First-principles data

According to rev-vdW-DF2//r²SCAN+rVV10, EtNH2 adsorbed on hydroxylated monoclinic HfO2(-111), with 2.3 terminal OH and 2.3 bridging OH per nm² (molecular adsorption, coverage 0.76 nm⁻²) (remark: not checked against measurements) has an adsorption energy (negative if bound) of -1.47 eV.
According to HSE06-D3//r²SCAN+rVV10, Si(100)-(2×1) with one Cl on each dimer atom and adsorbed SiF2 (molecular adsorption, coverage 0.85 nm⁻²) (remark: not checked against measurements; at best metastable, as a reacted form is lower in r2SCAN+rVV10) has an adsorption energy (negative if bound) of -0.25 eV.
According to HSE06-D3//r²SCAN+rVV10, HF/α-cristobalite SiO2(101) with 4.9 OCH3 nm⁻² (molecular adsorption, coverage 0.61 nm⁻²) (remark: not checked against measurements) has an adsorption energy (negative if bound) of -0.48 eV.
According to rev-vdW-DF2, HCl adsorbed on Ru(0001) precovered with 1 ML H in fcc hollows (molecular adsorption, coverage 0.99 nm⁻²) (remark: not checked against measurements) has an adsorption energy (negative if bound) of -0.16 eV.
At the ωB97M-V//r²SCAN+rVV10 level, SiMe3(OMe) adsorbed on hydroxylated α-Al2O3(0001), with 15.3 bridging OH per nm² (coverage 0.73 per nm², intact) (remark: not checked against measurements) shows an adsorption energy (negative if bound) of -0.78 eV.